Computed values

rev-vdW-DF2 predicts that GaB3N2P2 (P3m1) has an a-axis length of 3.085 Å, a length of lattice vector c of 13.38 Å, a calculated density of 2.893 g/cm³ and a ⟨dNN⟩ of 1.781 Å.
DFT-r2SCAN gives Ti3VO8 (Cm) (-3% biaxial strain in the (001) plane) an a-axis length of 11.84 Å, a b-axis length of 3.629 Å, a length of lattice vector c of 6.690 Å, a calculated density of 3.884 g/cm³, a ⟨dNN⟩ of 1.818 Å and a minimum distance from V to its nearest neighbors of 1.666 Å.
DFT-PBEsol gives orthorhombic OsTeSe (Pmn21, orthorhombic) a wavenumber of the lowest-lying optical phonon at the Brillouin zone centre (negative if imaginary) of 98.31 cm^-1.
DFT-PBEsol predicts that In4P3Sb (P3m1) (on the lattice of In4As3Sb) has a calculated band gap of 0.00 eV.
PET-OMat-S (machine-learned potential) predicts that rhombohedral BiFe2AlO6 (R3, rhombohedral) has a bulk modulus B of 154 GPa.
LAK gives Mg3ZnO4 (Pm-3m) an atomic volume of 9.5 Å³/atom.
DFT-PBEsol predicts that Sr2TiSnO6 (I4/m) (-0.5% biaxial strain in the (001) plane) has a strain energy per atom of 0.680 meV per atom and a mean in-plane normal stress in the tension-positive convention of -1.488 GPa.
DFT-PBEsol predicts that monoclinic Cd5HgS6 (Cm, monoclinic) has a calculated band gap of 0.67 eV.
DFT-PBEsol predicts that monoclinic Nb3WIr4Si4 (Pm, monoclinic) has an average nearest-neighbor distance at the 4-coordinate Ir site of 2.404 Å.
AM05 predicts that rhombohedral CdZnS2 (R3m, rhombohedral) (-2% isotropic strain within the (0001) plane) has a strain energy per atom of 6.711 meV per atom and a mean in-plane normal stress in the tension-positive convention of -2.399 GPa.
DFT-PBE predicts that cubic B4Sb3P (P-43m, cubic) has an atomic volume of 16.5 Å³/atom.
PET-MAD-S 1.6 (machine-learned potential) gives Al2AsSb (R3m) (+1% uniaxial strain along [11-20]) a wavenumber of the lowest-lying optical phonon at the Brillouin zone centre (negative if imaginary) of 61.93 cm^-1.
DFT-PBEsol gives cubic HfAs (Fm-3m, cubic) a mean density of states in a window of roughly ±0.2 eV centred on EF of 0.445 states/eV per atom, a mean Fermi speed of 8.434 10⁵ m/s, a shear modulus (VRH average) of 65.11 GPa, an isotropic Young's modulus in the Voigt–Reuss–Hill (VRH) scheme of 168.8 GPa, a second-order elastic constant C11 of 348.5 GPa and a second-order elastic constant C12 of 32.54 GPa.
PET-MAD-S 1.6 (machine-learned potential) predicts that defect chalcopyrite mercury selenogallate (-2% isotropic strain within the (110) plane) has a strain energy per atom of 5.058 meV per atom and a mean in-plane normal stress in the tension-positive convention of -1.599 GPa.
DFT-PBEsol predicts that orthorhombic SnGe2SiO8 (Imm2, orthorhombic) has an E_f of -1.94 eV/atom.
DFT (LDA) gives a sheet of MoS2 (+1.2% biaxial strain in its plane) a calculated band gap of 1.38 eV.